Computed values

V₆CN in Pm, #6 | DFT (r2SCAN) | E_f -0.59 eV atom⁻¹
BiOF (bismuthyl fluoride) in Pnma, #62 | r2SCAN+rVV10 | hole self-trapping energy 0.39 eV | self-trapped hole (STH) level above Ev 1.08 eV
LiNdSe₂ in R3̄m, #166 | DD-RSH-CAM (remark: 4f levels left out) | offset of the lowest direct gap above the band gap calculated with DD-RSH-CAM 1.10 eV
RbNbMo₂Se₆ in P6̄2m, #189 | r2SCAN+rVV10 | atomic volume 26.1 A^3/atom
LiFe₂Al in I4/mmm, #139 | DFT (r2SCAN) | shear modulus μ 41 GPa | Young's modulus of elasticity 108 GPa
Ca₇AgMg₁₆F₄₈ in C2/m, #12 | r2SCAN0 | atomic volume 12.8 A^3/atom
CuBe₃AlO₅ (112̄0) surface in R3m, #160 | DFT (PBEsol) | surface formation energy 1.46 J m-2
Ni₅Fe₄S₄ in I4/m, #87 | r2SCAN, with faces that a learned potential relaxed and DFT didn't | formation energy of a 5 nm nanoparticle from MLIP-relaxed slabs (no DFT relaxation) -0.146 eV atom⁻¹
TlHf3V8O24 in P1 | hybrid DFT (HSE06) | net magnetic moment μ 0.14 μB per atom
MgZrN₂ in P3m1, #156 | DFT (r2SCAN) | volumetric mass density 4.70 g/cm3 | cohesive energy Ec 5.76 eV atom⁻¹
AlRhBr₂Cl₄ in P1̄, #2, substitutional Be on the Al site | derived from HSE06, and from the study of a defect (r2SCAN+rVV10, against HSE06's band edges, with one trapped carrier's self-interaction removed) | distance from the dopant's acceptor transition level to the nearer of the VBM and CBM 1.13 eV
HfGeSe₃ in R3̄, #148 | r2SCAN+D4 | area-normalized exfoliation energy 20.9 meV/Å² | E_exf (no vdW term) 10.0 meV/Å²